Computed values

## cadmium telluride (CdTe), Te(i) defect, net spin 0 μB at charge +2 and 1 μB at charge +1
HSE results
remark: the same atoms are lower as another defect; one vibration describes it poorly; from an extrapolated curve; such barriers missed their lab check, and real ones can be far lower
classical electron-capture energy barrier from the crossing of the configuration-coordinate curves, initial charge +2: 0.00 eV
Marcus-theory energy barrier to electron capture, initial charge +2: 0.03 eV
Marcus hole-capture barrier, q = +1: 0.21 eV

## nickel (Ni) (Fm-3m), in tension along [211], other stresses relaxed
GGA-PBEsol results
remark: not checked against measurements; in PBEsol an instability sets in before the peak
engineering strain at the peak of the tensile stress–strain curve: 20 %

## reaction HfCp(NH)* → Hf(Cp)* + NH* on Hf/N-terminated HfN(100)
rev-vdW-DF2 results
remark: this method puts whole depositions too far uphill
reaction energy relative to isolated adsorbed species, without coadsorbate interactions: 2.10 eV

## germanium dangling bond with two O back-bonds and one Ge back-bond near the GeO2/Ge(001) interface (model no. 2), 1.1 Å into the amorphous GeO2 from interface 1, total charge 0, reaction: Ge-H → bare Ge + H on a nearby anion
RPBE results
remark: one path at one site in one model; not checked against measurements
forward barrier height: 0.78 eV

## HF-induced splitting of Ti(OH)2F-OTi(OH)3 (TiO2 model cluster) at its Ti–O bond with H3O⁺ as co-reactant under aqueous conditions, 3 further explicit waters, etchant at 1 mol/L, its parts already together, a path on which the metal first binds the new group
r2SCAN-D4/SMD//B3LYP-D4 results
remark: this method missed its lab check; includes the metal's uptake of water; the metal may hold too few waters; forms with a further bridge, which can be much lower, were left out
G(reactant complex) − G(separated reactants) at 25 °C: -43.2 kJ mol⁻¹
Gibbs energy of activation for TS1 measured from the separated reactants (Ti-F formation and H transfer, 25 °C): -20.2 kJ mol⁻¹
G(intermediate) − G(separated reactants) at 25 °C (bond intact, new non-aqua ligand on the metal): -81.9 kJ mol⁻¹
Gibbs free energy of TS2 (Ti–O bond cleavage) relative to the separated reactants at 25 °C: -17.5 kJ mol⁻¹
ΔG of the product complex vs. separated reactants (25 °C): -41.1 kJ mol⁻¹

## clean p(2×2)-reconstructed Ge(100) surface with asymmetric (buckled) dimers after uptake of 12.5 S atoms/nm², removal of one surface atom as GeS(g), 1.28 nm² cell
rev-vdW-DF2//r2SCAN+rVV10 results
remark: not checked against measurements; a rebuilt layer, which a real surface needn't reach; an upper bound
E_rem, lowest value among the sites found, any ligands sourced from the surface: 2.38 eV

## platinum (Pt) (Fm-3m), Fe solute substituting for Pt at the 60° dislocation with Burgers vector 1/2⟨110⟩, Burgers vector 1/2⟨110⟩, line along ⟨110⟩, glide plane (111), one defect per 8.3 Å of line
GGA-PBEsol results
nearest-neighbor distance of Fe at the dislocation core: 2.66 Å
Loewdin partial charge of the iron atom at the dislocation core: 0.62 e
Hirshfeld magnetic moment of Fe at the dislocation core: 3.17 μB
core-centre distance of the minimum-energy site: 5.3 Å
percentage excess in Voronoi volume at its preferred site in the pristine core: -1.1 %

## zirconium diboride (ZrB2) (P6/mmm), Ga impurity, rich limits set by the pure elements or spontaneous vacancies, ignoring other compounds
r²SCAN results
remark: not checked against measurements; may not be converged with the cell's size; this route is in doubt
Zr-rich equilibrium activation enthalpy of interstitial diffusion, with its most stable site as the zero of energy: 11.38 eV
B-rich equilibrium activation enthalpy of interstitial diffusion, with its most stable site as the zero of energy: 10.49 eV